Within r²SCAN, a (010)-oriented monoclinic Mg₄O₁₆TeW₃ surface [P2] is found to have a surface energy γ of 0.8 J m⁻². Within r²SCAN, a (112̄6)-oriented LiNbO3-type zinc tin trioxide surface [R3c] (remark: may be polar) is found to have a surface energy γ of 1.6 J m⁻². Within r2SCAN+rVV10, the (021) surface of As4S4 [C2/c] is found to have a surface energy γ of 0.2 J m⁻². a (010)-oriented orthorhombic AgHgPd₄Y surface [Cmmm] was studied in r²SCAN, where its surface energy γ equals 0.7 J m⁻². Within r2SCAN+rVV10, a (211)-oriented tetragonal AlCdGaSe₄ surface [I4̄] is found to have a surface energy γ of 0.6 J m⁻². Within r²SCAN, a (011̄2)-oriented trigonal F₂KNSr₂ surface [P3̄m1] is found to have a surface energy γ of 0.4 J m⁻². Within r²SCAN, a (0001)-oriented hexagonal Mg₄Pt₇Sm₂₃ surface [P6₃mc] (same facet, different termination) is found to have a surface energy γ of 1.1 J m⁻². Within r²SCAN, a (213̄0)-oriented hexagonal Ba₃Ca₄Cl₂H₁₂ surface [P6̄] is found to have a surface energy γ of 0.5 J m⁻². The (100) surface of anatase TiO2 [I41/amd] was studied in r²SCAN, where its surface energy γ equals 0.8 J m⁻². In experiments on TiO2 (anatase, I41/amd), the mean surface energy is 0.74 J/m² (anhydrous surface). Within r²SCAN, the (311) surface of Pr2Tm3Ru2 [C2/c] is found to have a surface energy γ of 1.1 J m⁻². Within r2SCAN+rVV10, a (101)-oriented tetragonal GaIr₂SbTa₂ surface [I4̄2d] (remark: may be polar) is found to have a surface energy γ of 2.6 J m⁻². Within r²SCAN, a (113̄)-oriented triclinic La₈N₁₆SrZr₇ surface [P1̄] is found to have a surface energy γ of 0.9 J m⁻². Within r²SCAN, a (0001)-oriented trigonal CS₂Zr₂ surface [P3̄m1] is found to have a surface energy γ of 0.0 J m⁻². a (110)-oriented monoclinic Be₃N₁₀Si₅Zn₂ surface [Pc] was studied in r²SCAN (remark: may be polar), where its surface energy γ equals 2.4 J m⁻². The (0001) surface of CaAl2SiN4 [P3121] was studied in r²SCAN, where its surface energy γ equals 2.1 J m⁻². Within r2SCAN+rVV10, a (213̄0)-oriented hexagonal Te₃TlW₃ surface [P6₃/m] is found to have a surface energy γ of 0.3 J m⁻².